DFT results

titanium silicide (TiSi2) (Fddd, #70), H_i diffusion, no tunneling, with a the shortest axis and c the longest, in the fastest direction, along [010] by r2SCAN + harmonic transition-state theory (remark: not checked against measurements) → log10 of the diffusivity in m²/s (100 °C) -11.7, log10 of the diffusivity in m²/s (400 °C) -9.4, log10 of the diffusivity in m²/s (800 °C) -8.2, activation energy of diffusion (Arrhenius slope at 400 °C) 0.39 eV, log10 of the diffusion prefactor D0 in m²/s (400 °C) -6.5
Rh (Fm-3m, #225), Ar_i diffusion by r2SCAN + harmonic transition-state theory (remark: not checked against measurements; the small cell strains the interstitial, raising its energy; the small cell strains the saddle, raising its energy; most of the impurity would be trapped at vacancies, so a measured diffusivity would be lower) → log10 of the diffusivity in m²/s (100 °C) -14.7, log10 of the diffusivity in m²/s (400 °C) -11.0, log10 of the diffusivity in m²/s (800 °C) -9.3, activation energy of diffusion (Arrhenius slope at 400 °C) 0.61 eV, log10 of the diffusion prefactor D0 in m²/s (400 °C) -6.4
W (Im-3m), O migration by the interstitial mechanism by r2SCAN+rVV10 + harmonic transition-state theory on rescaled r2SCAN geometries and vibrations (remark: the same calculation in r2SCAN missed its lab check on diffusivities) → log10 of the diffusivity in m²/s (100 °C) -8.7, log10 of the diffusivity in m²/s (400 °C) -7.9, log10 of the diffusivity in m²/s (800 °C) -7.5, activation energy of diffusion (Arrhenius slope at 400 °C) 0.14 eV, log10 of the diffusion prefactor D0 in m²/s (400 °C) -6.9
one oxygen atom introduced into the amorphous Ta50C25N25 structure, mean across supercells, quantum tunneling not included by PBEsol + harmonic transition-state theory on rescaled r2SCAN geometries and vibrations (remark: not checked against measurements; a saddle's energy may be too low, if the glass itself settled; a most stable site has a host atom moved to another place, and a lower one may have been missed; mostly host atoms move at a saddle, so the prefactor is poor; for H in metallic glasses such barriers are mostly above the measured ones; a learned potential made the glass; may be off by several orders of magnitude) → log10 of the diffusivity in m²/s (25 °C) -49.7, log10 of the diffusivity in m²/s (100 °C) -41.1, log10 of the diffusivity in m²/s (400 °C) -25.7
palladium silicide (Pd2Si) (P-62m, #189), O_i diffusion, along [001], the fastest diffusion direction by PBEsol + harmonic transition-state theory on rescaled r2SCAN geometries and vibrations (remark: not checked against measurements; one saddle of the network is mostly a move of host atoms, with an assumed prefactor; reaching this path from the most stable site may cost more) → log10 of the diffusivity in m²/s (100 °C) -19.8, log10 of the diffusivity in m²/s (400 °C) -13.9, log10 of the diffusivity in m²/s (800 °C) -11.2, activation energy of diffusion (Arrhenius slope at 400 °C) 0.96 eV, log10 of the diffusion prefactor D0 in m²/s (400 °C) -6.7
one chlorine atom introduced into the amorphous MoN structure, mean across supercells, quantum tunneling not included by PBEsol + harmonic transition-state theory on rescaled r2SCAN geometries and vibrations (remark: not checked against measurements; a site's energy may be too low, if the glass itself settled; a most stable site has a host atom moved to another place, and a lower one may have been missed; mostly host atoms move at a saddle, so the prefactor is poor; the glass itself settled at a site, which makes this unsure; leaves out a cell with no converged saddle; for H in metallic glasses such barriers are mostly above the measured ones; a learned potential made the glass; may be off by several orders of magnitude) → log10 of the diffusivity in m²/s (25 °C) -83.0, log10 of the diffusivity in m²/s (100 °C) -67.8, log10 of the diffusivity in m²/s (400 °C) -41.0
Ti (P63/mmc, #194), O_i diffusion, slowest diffusion direction, almost isotropic by r2SCAN+rVV10 + harmonic transition-state theory on rescaled r2SCAN geometries and vibrations (remark: the same calculation in r2SCAN missed its lab check on diffusivities) → log10 of the diffusivity in m²/s (100 °C) -37.2, log10 of the diffusivity in m²/s (400 °C) -23.3, log10 of the diffusivity in m²/s (800 °C) -16.9, activation energy of diffusion (Arrhenius slope at 400 °C) 2.30 eV, log10 of the diffusion prefactor D0 in m²/s (400 °C) -6.1
titanium aluminum nitride (Ti2AlN) (P63/mmc, #194), H_i diffusion, quantum tunneling not included, direction of highest diffusivity, lying in the (001) plane by r2SCAN + harmonic transition-state theory (remark: not checked against measurements) → log10 of the diffusivity in m²/s (100 °C) -12.2, log10 of the diffusivity in m²/s (400 °C) -9.6, log10 of the diffusivity in m²/s (800 °C) -8.4, activation energy of diffusion (Arrhenius slope at 400 °C) 0.43 eV, log10 of the diffusion prefactor D0 in m²/s (400 °C) -6.4
an extra B atom in amorphous Ta2N, mean over cells, no tunneling by RPBE + harmonic transition-state theory on rescaled r2SCAN geometries and vibrations (remark: not checked against measurements; an unconverged hop may be higher; for H in metallic glasses such barriers are mostly above the measured ones; a learned potential made the glass; may be off by several orders of magnitude) → log10 of the diffusivity in m²/s (25 °C) -56.2, log10 of the diffusivity in m²/s (100 °C) -46.3, log10 of the diffusivity in m²/s (400 °C) -28.5
ruthenium silicide (RuSi) (Pm-3m, #221), F_i diffusion by r2SCAN + harmonic transition-state theory (remark: not checked against measurements; most of the impurity would be trapped at vacancies, so a measured diffusivity would be lower) → log10 of the diffusivity in m²/s (100 °C) -16.8, log10 of the diffusivity in m²/s (400 °C) -12.3, log10 of the diffusivity in m²/s (800 °C) -10.2, activation energy of diffusion (Arrhenius slope at 400 °C) 0.75 eV, log10 of the diffusion prefactor D0 in m²/s (400 °C) -6.7
titanium nitride (TiN) (Fm-3m, #225), F_i diffusion by PBEsol + harmonic transition-state theory on rescaled r2SCAN geometries and vibrations (remark: not checked against measurements; most of the impurity would be trapped at vacancies, so a measured diffusivity would be lower) → log10 of the diffusivity in m²/s (100 °C) -21.7, log10 of the diffusivity in m²/s (400 °C) -14.7, log10 of the diffusivity in m²/s (800 °C) -11.4, activation energy of diffusion (Arrhenius slope at 400 °C) 1.17 eV, log10 of the diffusion prefactor D0 in m²/s (400 °C) -5.9
Co (P63/mmc, #194), O_i diffusion, ferromagnetic, in the fastest direction, nearly isotropic by RPBE + harmonic transition-state theory (remark: this method missed its lab check on diffusivities) → log10 of the diffusivity in m²/s (100 °C) -17.9, log10 of the diffusivity in m²/s (400 °C) -12.7, log10 of the diffusivity in m²/s (800 °C) -10.3, activation energy of diffusion (Arrhenius slope at 400 °C) 0.86 eV, log10 of the diffusion prefactor D0 in m²/s (400 °C) -6.3
vanadium carbide (VC) (Fm-3m, #225), H_i diffusion, quantum tunnelling not included by PBEsol + harmonic transition-state theory on rescaled r2SCAN geometries and vibrations (remark: not checked against measurements; run without spin, though r2SCAN would give the crystal moments; most of the impurity would be trapped at vacancies, so a measured diffusivity would be lower) → log10 of the diffusivity in m²/s (100 °C) -9.7, log10 of the diffusivity in m²/s (400 °C) -8.3, log10 of the diffusivity in m²/s (800 °C) -7.6, activation energy of diffusion (Arrhenius slope at 400 °C) 0.24 eV, log10 of the diffusion prefactor D0 in m²/s (400 °C) -6.5
Pt-Al compound PtAl2 (Fm-3m, #225), H_i diffusion, quantum tunnelling not included by r2SCAN+rVV10 + harmonic transition-state theory on rescaled r2SCAN geometries and vibrations (remark: not checked against measurements; the saddle has a very soft mode, so its vibrations are rough) → log10 of the diffusivity in m²/s (100 °C) -9.4, log10 of the diffusivity in m²/s (400 °C) -8.0, log10 of the diffusivity in m²/s (800 °C) -7.4, activation energy of diffusion (Arrhenius slope at 400 °C) 0.22 eV, log10 of the diffusion prefactor D0 in m²/s (400 °C) -6.4
tungsten carbide (WC) (P-6m2, #187), O_i diffusion, least favorable direction for diffusion, contained in the (001) plane by r2SCAN + harmonic transition-state theory (remark: not checked against measurements; a lower path may have been missed; most of the impurity would be trapped at vacancies, so a measured diffusivity would be lower) → log10 of the diffusivity in m²/s (100 °C) -44.5, log10 of the diffusivity in m²/s (400 °C) -27.2, log10 of the diffusivity in m²/s (800 °C) -19.1, activation energy of diffusion (Arrhenius slope at 400 °C) 2.88 eV, log10 of the diffusion prefactor D0 in m²/s (400 °C) -5.6
TaC (Fm-3m), N migration by the interstitial mechanism by PBEsol + harmonic transition-state theory on rescaled r2SCAN geometries and vibrations (remark: not checked against measurements; most of the impurity would be trapped at vacancies, so a measured diffusivity would be lower) → log10 of the diffusivity in m²/s (100 °C) -19.5, log10 of the diffusivity in m²/s (400 °C) -13.8, log10 of the diffusivity in m²/s (800 °C) -11.1, activation energy of diffusion (Arrhenius slope at 400 °C) 0.96 eV, log10 of the diffusion prefactor D0 in m²/s (400 °C) -6.6